ScZnAsO (space group R-3m), fixed YZnAsO cell
functional: r2SCAN
calculated energy gap: 0.3 eV

MgPb3Ga4O10 (space group P1)
functional: PBEsol
calculated energy gap: 2.7 eV